monoclinic GaInBa₂O₅ (Cm) by HSE06 hybrid DFT -> mean distance from In to its 5 nearest neighbours 2.119 Å, mean distance from Ga to its 5 nearest neighbours 1.985 Å
orthorhombic ordered Ba₀.₅Sr₀.₅Ga₃Al₀.₅In₀.₅ (Imm2) by r2SCAN meta-GGA -> mean distance from In to its 5 nearest neighbours 2.775 Å